Simulation summary

Task: estimate the r2SCAN with HSE06 band edges result for the Mo vacancy in indium molybdenum oxide (In₂MoO₆) (P4₂/mnm, No. 136) (under the most favorable growth conditions for the defect) (remark: further charges may be stable).
Answer: ΔHf (EF = E_VBM + Eg/2) 8.31 eV

Task: estimate the r2SCAN with HSE06 band edges result for the H interstitial in barium magnesium fluoride (Ba₂Mg₃F₁₀) (C2/m, No. 12) (under the most favorable growth conditions for the defect).
Answer: ΔHf (EF = E_VBM + Eg/2) 1.18 eV

Q: What does r2SCAN with HSE06 band edges give for Li on Mg's site in Mg3WO6 (R-3) (in the growth that favours it most)?
A: The ΔHf (EF = E_VBM + Eg/2) is 0.53 eV.

Task: estimate the r2SCAN with HSE06 band edges result for a Si substitutional on B in Cu₂InBSe₄ (I-4, No. 82) (under the most favorable growth conditions for the defect).
Answer: ΔHf (EF = E_VBM + Eg/2) 0.74 eV